DFT results

stack of monoclinic HfO2(010) between TiN(001) electrodes with 7.5 more O per nm², interface ID: 2 by LAK (remark: one small model of the interface; the same calculation in HSE06 failed its lab check) -> electron barrier from the Fermi level to the oxide's CBM 2.04 eV
Ni(C2H5)Cl* + H* -> NiCl* + C2H6* on Ni (111) by rev-vdW-DF2 (remark: the saddle is only one stage's, and another may be higher; DFT didn't follow the whole path) -> Ni-C distance in the transition state (breaking bond) 2.00 Å, C-H distance in the transition state (forming bond) 1.61 Å, magnitude of the transition state's imaginary frequency (rigid slab) 449 cm-1, net Bader charge on the adsorbate in the transition state -0.21 e, zero-point correction to the forward barrier 0.02 eV
bare (111)-oriented copper surface, surface Cu atom (bonded to 9 Cu, and to N of the adsorbate; 0.1 Å above the adsorbate-free surface's top heavy atom; one of 2 alike) beside intact adsorbed benzotriazole, adsorption density 1.14 nm⁻² by r2SCAN on r2SCAN+rVV10 geometries -> Bader charge of Cu (ground state) 0.16 e, Bader charge of Cu (with the core hole, counting its charge) 0.65 e, range of the initial-state Cu 2p3/2 shifts over the like atoms (highest less lowest) 0.07 eV
4H-SiC, Ni_Si, 4H polytype, charge -1, spin 3/2, on the hexagonal site of Si, about C3v symmetry, nucleus: C with 3 Si at 1.85 Å and 1 Ni at 1.98 Å, 1.98 Å from the atom with the most spin, mean of 3 alike by r2SCAN on HSE06 geometries -> net spin on the atom (in its Voronoi cell) 0.230 electrons
gaseous VI⁺, quartet, cation of: vanadium monoiodide by ωB97X-D3(BJ) -> Hirshfeld charge on the V atom 0.89 e, Hirshfeld charge on the I atom 0.11 e, Hirshfeld spin population on the V atom 3.06, Hirshfeld spin population on the I atom -0.06
wurtzite AlN, Fe_Al, orientation-averaged, defect charge +1, spin moment 4 μB, concentration 1·10²⁰ cm⁻³, neglecting scattering by free electrons and holes by PBEsol (partly with r2SCAN force constants) + T-matrix and Boltzmann transport (remark: the same calculation in r2SCAN missed its lab check on dopants that give free carriers; the defect's scattering is probably a little low; leaves out scattering by the defect's spin or reorientation; the force constants are rough; sensitive to a small gap between the defect's levels) -> reduction of the lattice thermal conductivity at 300 K 61 %, added thermal resistivity at 300 K 4.9 m K/kW
α-cristobalite SiO2(101) with an F coverage of 4.9 nm⁻², etch step (*O)3SiF + F(g) → (*O)2SiF2 + *O• (F• breaking the Si-O back bond, from the Si side), 1.63 nm² supercell by ωB97M-V//r2SCAN+rVV10 with a CCSD(T) cluster correction (remark: this method missed its lab check on barriers; a barrierless path may exist; semilocal DFT tends to lower or remove radicals' barriers) -> activation barrier (from the adsorbed state) 0.29 eV, transition-state energy (relative to the separated reactants) 0.34 eV, reverse barrier 1.07 eV, overall barrier (largest rise from any state to a later one) 0.34 eV
gas-phase dissociative electron attachment e⁻ + HfCl3(acac) → HfCl3 + acac⁻, acac: acetylacetonato by r2SCAN-D4//ωB97X-D3(BJ) (remark: not checked against measurements) -> thermochemical threshold energy at 0 K 2.79 eV
free pair of neutral cobalt and technetium atoms, lowest-energy electronic solution found, classical scattering integral over the repulsive part of the pair potential, energy as ECM by scalar-relativistic MP2 (remark: not checked against measurements; less sure, as one determinant describes the pair poorly; far from CCSD(T), as second order isn't enough) -> momentum-transfer cross section (at 100 eV) 3.59 Å², momentum-transfer cross section (at 300 eV) 2.36 Å², momentum-transfer cross section (at 1000 eV) 1.36 Å², momentum-transfer cross section (at 3000 eV) 0.734 Å²
W (110), bare, bis(cyclopentadienyl)dimethylhafnium adsorbed on a full inhibitor layer of ethanol (bound by EtOH → C2H5O* + ½ H2; 6.7 per nm²), less one molecule per cell,, 10 Pa gas pressure, 1.48 nm² cell by transition-state theory on optB88-vdW//r2SCAN+rVV10 (remark: not checked against measurements; the reference layer relaxed to a lower form; with estimated vibrations) -> log10 of the equilibrium fractional coverage by the intact molecule, ignoring reactions (250 °C) -7.1
aqueous oxidation of the Si-H bond of Si(AsH2)(SiH3)(OH)-H (a cluster model of silicon with arsenic) by peracetic acid, extra explicit H2O: 3, etchant: 1 mol/L, mechanism: one-step oxidation by PBE0-D3(BJ)/SMD//B3LYP-D4 (remark: this method missed its lab check; the change with temperature is unreliable) -> log10 of the Eyring rate per bond in s⁻¹ (80 °C, 1 mol/L of etchant) -2.7
gas-phase reaction BCl2(NMe2) → BHCl2 + MeN=CH2 by r2SCAN-D4//PBE0-D3(BJ) (remark: not checked against measurements) -> activation enthalpy at 298 K (one step) 262.6 kJ/mol
the gas-phase ion-pair formation e⁻ + Zn(O2CH) → Zn⁺ + O2CH⁻ + e⁻ by PBE0-D3(BJ)//ωB97X-D3(BJ) (remark: not checked against measurements) -> thermochemical threshold energy at 0 K 8.05 eV
amorphous WO3 with 4.1 OH per nm² (a model of tungsten's native oxide), tetrakis(dimethylamido)hafnium adsorbed on a full inhibitor layer of trimethoxy(propyl)silane (bound by Si(nPr)(OMe)3 + H* → SiC5H13O2* + CH4O; 2.0 per nm²), less one molecule per cell,, 1.46 nm² cell, gas at 10 Pa by transition-state theory on HSE06-D3(BJ)//r2SCAN+rVV10 (remark: not checked against measurements; one patch of a glass that a learned potential made; with estimated vibrations) -> log10 of the equilibrium fractional coverage by the intact molecule, ignoring reactions (250 °C) -5.2
monolayer phosphorene (free-standing) containing H_P by r2SCAN+rVV10 (remark: not checked against measurements) -> formation energy when neutral (from H2 gas and black P) 0.96 eV, formation energy when neutral (with P from the monolayer itself and the rest from the elements) 1.05 eV
surface reaction chain-C6(ads) → 2 CCC(ads) on the Si-terminated (111) surface of NiSi2, chain-C6: a chain of bare carbon atoms by rev-vdW-DF2 (remark: not checked against measurements; the surface itself rearranges) -> reaction energy (each species adsorbed separately) 1.50 eV